Task: estimate the DFT (LDA) result for an In atom occupying a Pb lattice site (In_Pb) (5-fold site) in Pb3CdS4 (Imm2, no. 44) (1-in-9 replacement) (remark: doubtful).
Answer: total spin magnetic moment of the cell 0.000 μB and largest on-site spin moment 0.000 μB

Q: What does DFT (r2SCAN) give for Ti2Se3 (P21/m, no. 11)?
A: The enthalpy of formation is -1.36 eV per atom.

Q: What does DFT (r2SCAN) give for Cd2ZnSe3 (Imm2, no. 44)?
A: The V/N is 26.6 Å3/atom.

Q: What does hybrid DFT (HSE06) give for the (010) surface of MgCdTe2 (Cm) (9.2 Å film)?
A: The CBM depth below vacuum is 3.34 eV.

Task: estimate the hybrid DFT (HSE06) result for CaGaAlS4 (C2/c, no. 15).
Answer: calculated widest band gap in the vicinity of the Fermi level 2.768 eV and calculated energy gap between occupied and unoccupied states 2.768 eV

Task: estimate the hybrid DFT (HSE06) result for the (110) surface of Sc4ZrZn (P4/mmm) (6.8 Å film).
Answer: E_vac − EF 3.17 eV

Q: What does hybrid DFT (HSE06) give for a Bi atom occupying a Te lattice site (Bi_Te) (next to 2 Cd and 2 Zn) in ordered Cd0.25Zn0.75Te (P-4m2, no. 115) (1-in-16 replacement) (remark: doubtful)?
A: The substitution energy E_sub is 2.14 eV.

Q: What does r2SCAN+D3(BJ)-ATM give for a (100)-oriented surface of BaCaCdSb2 (Cmc21, no. 36) (7.1 Å thin film) (remark: doubtful: it includes the strain energy of another functional's geometry)?
A: The E_surf is 0.83 J m-2.

Task: estimate the BLYP result for a (11-20)-oriented surface of V2CoNi2Si4 (P3m1, no. 156) (7.5 Å thin film).
Answer: E_vac − EF 3.74 eV

Q: What does hybrid DFT (HSE06) give for LaPdAg2In4 (R-3m, no. 166)?
A: The calculated E_gap is 0.00 eV.

Q: What does r2SCAN+D3(BJ) give for InGa2TeSe2 (Cm)?
A: The V/N is 28.2 Å3/atom.

Task: estimate the BEEF-vdW result for a neutral missing N atom (V_N) (site 3 of 3) in WMo5N3 (P3m1, no. 156) (vs. pure elements, 36 atoms/cell) (remark: doubtful: it includes the strain energy of another functional's geometry).
Answer: E_form 0.90 eV

Q: What does DD-r2SCANH give for a neutral missing Se atom (V_Se) (next to 4 Mg) in Mg2Zn3SSe4 (R3m, no. 160) (40 atoms per supercell)?
A: The calculated widest band gap in the vicinity of the Fermi level is 2.492 eV and the calculated energy gap between occupied and unoccupied states is 2.492 eV.

Task: estimate the DFT (PBEsol) result for a (110)-oriented surface of Ru2PtNiAl4 (P4/mmm, no. 123) (10.6 Å thin film).
Answer: E_vac − EF 4.94 eV

Task: estimate the optB88-vdW result for the (11-20) surface of Ni2CuAl4 (R-3m) (4.1 Å film).
Answer: E_vac − EF 4.52 eV

Q: What does PET-MAD-S 1.6 (machine-learned potential) give for a Cl atom occupying a B lattice site (Cl_B) (6-fold site) in Ru2B3 (P63/mmc, no. 194) (1-in-24 replacement)?
A: The substitution energy E_sub is 4.81 eV.

Q: What does DFT (PBEsol) give for a (100)-oriented surface of Ni3Cu (Imm2, no. 44) (4.9 Å thin film)?
A: The avg. NN distance rNN is 2.367 Å, the film thickness (nucleus to nucleus) is 3.666 Å and the shortest interatomic distance is 2.353 Å.

Task: estimate the hybrid DFT (HSE06) result for a (11-20)-oriented surface of NiCu4Al2 (R3m, no. 160) (4.0 Å thin film).
Answer: calculated E_gap 0.00 eV

Q: What does hybrid DFT (HSE06) give for TlCuBiCl6 (C2, no. 5)?
A: The calculated energy gap between occupied and unoccupied states is 2.156 eV and the largest on-site spin moment is 0.657 μB.

Task: estimate the DD-r2SCANH+SOC result for neutral S on the Ge site (S_Ge) (site 4 of 8) in Ge8SSe3Te4 (Pm, no. 6) (32 atoms per supercell).
Answer: calculated widest band gap in the vicinity of the Fermi level 0.333 eV and calculated energy gap between occupied and unoccupied states 0.333 eV

Task: estimate the EAM (force field) result for W5Ag3 (Immm, no. 71) (remark: doubtful: it relaxed to a cell whose proportions differ from the given one's by over 8%; without LO-TO splitting).
Answer: top zone-centre optical mode 220 1/cm

Q: What does DFT (PBEsol) give for MnFe2Co2 (Fmmm, no. 69)?
A: The total magnetic moment per atom is 1.71 μ_B/atom.

Q: What does hybrid DFT (HSE06) give for a (110)-oriented surface of InBN2 (I-42d, no. 122) (6.3 Å thin film)?
A: The calculated E_gap is 1.67 eV.

Q: What does DFT (PBEsol) give for Zr2V3Ir (P63/mmc, no. 194)?
A: The density of states within about 0.4 eV of the Fermi energy is 1.057 states/eV per atom, the Voigt–Reuss–Hill shear modulus is 61.29 GPa, the Hill Young's modulus EH is 165.9 GPa, the c11 is 262.9 GPa, the c12 is 127.8 GPa and the c13 is 163.4 GPa.